DFT results

Q: What does HSE06 give for a platinum substitutional on silicon (Pt_Si) in 4H-SiC (P63mc, #186) (Wyckoff 2b site, 4-fold coordinated by C, mean neighbour distance 1.89 Å) (remark: spin-orbit coupling matters here, and is left out; less sure for a partly filled d or f shell; the host's gap may be too narrow)?
A: The transition level above valence band (+2/+1) is 0.62 eV, the transition level below conduction band (+2/+1) is 2.52 eV, the transition level above valence band (+1/0) is 1.15 eV, the transition level below conduction band (+1/0) is 1.99 eV, the transition level above valence band (0/-1) is 1.68 eV and the transition level below conduction band (0/-1) is 1.46 eV.

Task: estimate the DD-r2SCAN result for a fluorine substitutional on oxygen (F_O) in hafnon (HfSiO4) (energetically preferred configuration in each charge state) (remark: a doubtful state; not checked against measurements).
Answer: transition level above valence band (+1/-1) 6.44 eV, pressure coefficient of the transition level's height above the valence band (+1/-1) 12 meV/GPa and pressure coefficient of the transition level's depth below the conduction band (+1/-1) 13 meV/GPa

Q: What does DD-RSH-CAM give for a tungsten substitutional on titanium (W_Ti) in rutile TiO2 (remark: spin-orbit coupling matters here, and is left out; less sure for a partly filled d or f shell)?
A: The transition level above valence band (+2/+1) is 3.21 eV, the transition level below conduction band (+2/+1) is 0.87 eV, the transition level above valence band (+1/0) is 3.70 eV and the transition level below conduction band (+1/0) is 0.38 eV.

Task: estimate the HISS result for an oxygen divacancy (V_O–V_O) in wurtzite ZnO (net magnetization 0 μB (q = +2), 1 μB (q = +1)) (remark: one charge is never the lowest (negative U); this method missed its lab check).
Answer: transition level above valence band (+2/+1) 2.69 eV and transition level below conduction band (+2/+1) 0.77 eV

Task: estimate the rev-vdW-DF2 result for Fe substitutional at the Mo site of freestanding single-layer 2H-MoS2 (remark: such values missed their lab check).
Answer: transition level above valence band (0/-1) 1.58 eV, transition level below conduction band (0/-1) 0.14 eV, transition level relative to the vacuum level (0/-1) -4.58 eV, transition level above valence band (-1/-2) 2.37 eV, transition level below conduction band (-1/-2) -0.64 eV and transition level relative to the vacuum level (-1/-2) -3.79 eV

Task: estimate the HSE06 result for nitrogen substituting for oxygen in amorphous indium gallium zinc oxide (In:Ga:Zn = 3:2:1) (at an O site originally bonded to Ga at 1.88 Å, Zn at 2.15 Å, In at 2.17 Å, Ga at 2.25 Å) (remark: a learned potential made the glass; not checked against measurements, and a related check on crystals missed; one site in one model).
Answer: transition level above valence band (+1/-1) 1.26 eV

Task: estimate the HSE06 result for the boron-hydrogen pair (B_Si–H_i) in α-quartz SiO2 (net magnetization 1 μB (q = -1), 0 μB (q = -2)) (remark: one charge is never the lowest (negative U); it has rearranged away from the named sites; the pair isn't bound at some charges).
Answer: transition level above valence band (-1/-2) 5.50 eV and transition level below conduction band (-1/-2) 2.32 eV

Q: What does HSE06 give for Ta on W's site in 2H-WS2 (P63/mmc) (remark: spin-orbit coupling matters here, and is left out; may be too deep; less sure for a partly filled d or f shell; this method missed its lab check)?
A: The transition level above valence band (0/-1) is 0.13 eV and the transition level below conduction band (0/-1) is 1.46 eV.

Task: estimate the r2SCAN+rVV10 + SOC result for Sn substitutional at the Se site of freestanding single-layer 2H-MoSe2 (remark: such values missed their lab check).
Answer: transition level above valence band (+1/0) -0.06 eV, transition level below conduction band (+1/0) 1.52 eV, transition level relative to the vacuum level (+1/0) -5.54 eV, transition level above valence band (0/-1) 1.00 eV, transition level below conduction band (0/-1) 0.47 eV and transition level relative to the vacuum level (0/-1) -4.48 eV

Task: estimate the HSE06 result for an interstitial manganese atom (Mn_i) in hexagonal BN (remark: a lower state may be missing; less sure for a partly filled d or f shell; the host's gap may be too narrow; this method missed its lab check).
Answer: transition level above valence band (+2/+1) 1.93 eV, transition level below conduction band (+2/+1) 3.58 eV, transition level above valence band (+1/0) 3.58 eV and transition level below conduction band (+1/0) 1.93 eV

Q: What does r2SCAN+rVV10 + SOC give for the in-plane V_O–V_O complex in freestanding single-layer SnO (remark: such values missed their lab check)?
A: The transition level above valence band (-1/-2) is 3.01 eV, the transition level below conduction band (-1/-2) is 0.39 eV and the transition level relative to the vacuum level (-1/-2) is -2.85 eV.

Task: estimate the r²SCAN result for a nitrogen substitutional on oxygen (N_O) in B1 MgO (energetically preferred configuration in each charge state) (remark: not checked against measurements).
Answer: transition level above valence band (+1/0) 0.43 eV, pressure coefficient of the transition level's height above the valence band (+1/0) -7 meV/GPa and pressure coefficient of the transition level's depth below the conduction band (+1/0) 68 meV/GPa